DFT results

compound	symmetry	system	functional	remark	result
wz-GaN with a cation-site Lu concentration of 33.3%	-	(0001) film, in-plane biaxial strain +1%, a single quasi-random Ga32Lu16N48 configuration	r2SCAN+rVV10	-	calculated density 7.611 g/cm3; effective polar phonon frequency (⊥ c) 499 cm⁻¹; effective polar phonon frequency (∥ c) 422 cm⁻¹
the reaction MoI2* → MoI* + I* on Mo(111)	-	-	harmonic transition-state theory on RPBE//rev-vdW-DF2	-	log10 of the forward rate coefficient in s⁻¹ at 200 °C 8.0; log10 of the forward rate coefficient in s⁻¹ at 300 °C 8.8; log10 of the forward rate coefficient in s⁻¹ at 400 °C 9.3; log10 kb (s⁻¹ per site, unit coverages) at 300 °C 8.1
free-standing (0001) film of 6 cation layers cut from layered hexagonal (P63/mmc) ZnO	-	indices defined for lattice constants 3.4, 3.4, 4.4 Å, nothing adsorbed	HSE06 on r2SCAN+rVV10 geometries	this method missed its lab check; the k-mesh can miss a band edge	average bulk-referenced IP of the two surfaces 6.36 eV
near-interfacial V_O in an amorphous HfO2/InGaZnO4 bilayer, both layers amorphous	-	5.6 Å into the amorphous HfO2 from interface 2, total charge +2, reaction: H in the O vacancy + H on a nearby anion → the vacancy + H2	HISS	one path at one site in one model; the H2 is bound to the site; an end point may not be fully relaxed; may include a change elsewhere in the stack; the path dips below its end; the reactants have a lower arrangement; not checked against measurements	reaction energy -0.63 eV
m-HfO2	-	F–F defect pair (F_O–F_i), charge +1, spin 1/2, on the O site with 3 Hf at a mean 2.08 Å, about C1 symmetry, nucleus: Hf with 7 O at 2.04 to 2.24 Å, 4.24 Å from the atom with the most spin	DD-PBE0 on HSE06 geometries	a lower, rearranged state exists; the isotropic part lacks core polarization	isotropic hyperfine coupling constant of ¹⁷⁷Hf 11.6 MHz; axial hyperfine constant b of hafnium-177 with A∥ = a + 2b 2.78 MHz
Cu at the (11-23)[1-100] symmetric tilt grain boundary in hcp Ru	-	substituting for Ru 1.7 Å from the boundary plane, one solute atom per 0.83 nm²	r²SCAN	this method missed its lab check	segregation energy from substitutional solution in bulk ruthenium (negative when the solute is bound) -0.44 eV
Na atom occupying an Ti site in amorphous TiSi	-	site average	r²SCAN	a learned potential made the glass	QTAIM charge of Na 0.76 e; QTAIM atomic volume of Na 7.3 Å^3; atomic magnetic moment of Na 0.0 μB; NN distance around Na 2.69 Å
a-InGaZnO4 (cooling rate 3 K/ps)	-	O atom (bonded to 1 In and 2 Ga; 2.56 Å from the defect) at interstitial H (charge -1; as H on metal; nearest metals In at 1.8 Å, Ga at 1.9 Å, Ga at 2.5 Å, Ga at 2.8 Å and In at 3.8 Å)	HSE06 on r2SCAN geometries	such values missed their lab check; a learned potential made the glass; usually not the lowest form at this charge; includes a lasting rearrangement of the glass	C_Q (e²qQ/h) of ¹⁷O 6.34 MHz
the aqueous equilibrium [FeF(H2O)5]⁺ + F⁻ ⇌ [FeF2(H2O)4] + H2O	-	-	ωB97M-V/C-PCM//B3LYP-D4 with no outer waters	the same calculation in ωB97M-V/SMD missed its lab check	log K for binding at 25 °C 14.4
wz-Al0.67Sc0.33N:Mg,Ti with 8.33% Mg and 8.33% Ti as percentages of all cation sites	-	unstressed single-domain crystal, disorder represented by a single Al24Sc16Ti4Mg4N48 quasirandom cell	PBEsol	not checked against measurements	elastic stiffness C11 276 GPa; elastic stiffness C12 159 GPa; elastic stiffness C13 137 GPa; elastic stiffness C33 98 GPa; elastic stiffness C44 109 GPa
near-interface N vacancy in Al2O3/Al0.25Ga0.75N(0001)	-	6.1 Å into the Al0.25Ga0.75N from interface 2, the N face, (000-1), of Al0.25Ga0.75N against Al2O3, total charge +2, reaction: H in the N vacancy → the vacancy + H on a nearby anion	r²SCAN	one path at one site in one model; not checked against measurements	forward activation energy 2.24 eV
Cl-terminated Si(100)-(2×1) (one Cl per dimer atom)	-	surface Cl atom (bonded to Si; level with the adsorbate-free surface's top heavy atom; one of 2 alike) beside reacted GaEt3 (split into C4H10ClGa (with Cl from the slab, with no bond to the surface) and C2H5 (on Si)), adsorbed at a surface density of 0.85 × 10¹⁴ per cm²	r2SCAN on r2SCAN+rVV10 geometries	other products may be lower	ground-state Bader charge of Cl -0.74 e; Q_Bader of Cl (final state, incl. core-hole charge) -0.02 e; initial-state ΔBE(Cl 2p3/2) range across like atoms (max − min) 0.06 eV
HfO4Zr	Pc, No. 7	Hf-site Pt, μ_tot(q = -2) = 0 μB, μ_tot(q = -3) = 1 μB, q = -3 in a metastable atomic configuration	DD-r2SCAN	one charge is never the lowest (negative U)	generalized coordinate change ΔQ, charge states -2/-3 2.44 amu^½ Å; max. atomic displacement, -2/-3 0.28 Å
Pt2Mo-type Ni2V	Immm, No. 71	-	TASK	not checked against measurements	resistivity–mean free path product for transport along a, constant-λ approximation 4.25 ×10⁻¹⁶ Ω m²; ρ₀λ product along b (constant mean free path approximation) 6.34 ×10⁻¹⁶ Ω m²; resistivity–mean free path product for transport along c, constant-λ approximation 19.5 ×10⁻¹⁶ Ω m²; direction-averaged ρ₀λ product (constant mean free path approximation) 6.75 ×10⁻¹⁶ Ω m²
amorphous Ga-Zn oxide (Ga:Zn = 1:2)	-	O atom (bonded to 1 Ga and 3 Zn; 3.34 Å from the defect) at interstitial H (charge -1; as a hydroxyl; nearest metals Zn at 2.3 Å, Zn at 2.4 Å, Ga at 2.6 Å, Ga at 2.6 Å and Ga at 2.9 Å)	r²SCAN	such values missed their lab check; a learned potential made the glass; metals trap two of the electrons, and in HSE06 such forms are almost never as stable as charge +1	C_Q (e²qQ/h) of ¹⁷O 1.76 MHz; electric-field-gradient (EFG) asymmetry η 0.41
second transition state in the aqueous cleavage of the Si-H bond of SiH(SiH3)2-H (a cluster model of silicon) by F⁻ with NH4⁺	-	3 further explicit waters, etchant at 1 mol/L, its parts already together, associative path; at this point: Si-H breaks and H transfer	B3LYP-D4/C-PCM	-	Si(central)–H(leaving) bond length 1.941 Å; modulus of the imaginary frequency ωi 434 cm⁻¹
a Ga dangling bond (backed by three N) near the interface of SiO2 on GaN(1-100)	-	0.7 Å into the GaN from interface 2, total charge 0, reaction: Ga• + H2 → Ga-H + H	RPBE	one path at one site in one model; a doubtful saddle; no saddle lies above both ends; not checked against measurements	ETS relative to neutral DB + H2(g) 1.85 eV
monoclinic (P21/c) ZrO2 with Ge on 6.25% of the cation sites	-	clamped to the polar phase's (001) plane at +3% biaxial strain, in its own lowest orientation, one quasi-random Zr30Ge2O64 cell	r2SCAN+rVV10	-	average dynamical charge of Ge, Born (transverse) 4.37 e; average dynamical charge of Zr, Born (transverse) 5.26 e; average dynamical charge of O, Born (transverse) -2.60 e
tetragonal KNbO3(001) thin film (space group P4mm) with rhodium (001) top and bottom electrodes shorted together	-	17 cation planes thick, ending in NbO2, fcc Rh strained to fit the film, abrupt single-domain model	PBEsol with a finer k-mesh on r2SCAN+rVV10 geometries	the same calculation in r2SCAN+rVV10 missed its lab check; sensitive to the k-mesh; carriers spilled into the film in r2SCAN+rVV10, so barriers and fields reflect a pinned band edge, not the interface; includes any change in the interface's bonding	n-type Schottky barrier for P away from the electrode relative to P toward it 0.47 eV
clean (100)-oriented TiN surface	-	surface N atom (bonded to 5 Ti, and to Si of the adsorbate; 0.3 Å above the adsorbate-free surface's top heavy atom) beside intact adsorbed SiCl4, adsorbed at a surface density of 0.86 × 10¹⁴ per cm²	r2SCAN on r2SCAN+rVV10 geometries	at best metastable, as a reacted form is lower	ground-state Bader charge of N -2.06 e; Q_Bader of N (final state, incl. core-hole charge) -1.63 e
HfO2 (polar orthorhombic Pca2₁) doped with Ca on 6.25% of the cation sublattice and charge-balanced by vacancies on 3.12% of O sites	-	0 GPa, Hf30Ca2O62 quasirandom supercell, single configuration	HSE06	-	mean static k value at fixed strain 20.7; low-frequency dielectric constant along [100], the long axis, at constant strain 18.6; εb at fixed strain (static) 21.3; static dielectric constant along the polar c axis at fixed strain 22.1
clean (111) facet of Cu	-	reaction [C4H9S]* + SiH2I2 → I* + [C4H9S]SiH2I* at a full inhibitor layer of butanethiol (bound by BuSH → C4H9S* + ½ H2; 6.1 per nm²), A = 1.48 nm², P = 10 Pa	transition-state theory on r2SCAN+rVV10	not checked against measurements; a higher saddle may lie on the way; an inhibitor lifts off the surface, over an unknown barrier; from a constrained structure, not a true saddle; includes a rearrangement of the surface; the top may be a constrained point on the way into the layer; with estimated vibrations	log10 A (s⁻¹), reaction from the adsorbed state, 400 °C 14.2; log10 of the rate constant from the adsorbed state in s⁻¹ at 400 °C -6.5
amorphous SiO2 surface bearing 4.1 OH groups per nm²	-	bis(ethylcyclopentadienyl)ruthenium adsorbed on a full inhibitor layer of acetylacetone (enol) (bound by Hacac → C5H7O2* + H*; 0.7 per nm²), lateral cell area: 1.45 nm²	rev-vdW-DF2//r2SCAN+rVV10	not checked against measurements; one patch of a glass that a learned potential made; the slab has a lower form	non-dissociative adsorption energy (negative if bound) -0.98 eV
Hf0.5Zr0.5O2/SiO2 bilayer on (001) silicon	-	mean line of the regular Zr atoms inside the amorphous Hf0.5Zr0.5O2 in a stack	r2SCAN ΔSCF on HSE06 geometries	one small model of the interface	difference of the Zr 3d binding energy from that of gaseous ZrF4 (the solid's counted from the valence band maximum of Si, and the gas's from the vacuum level) -8.32 eV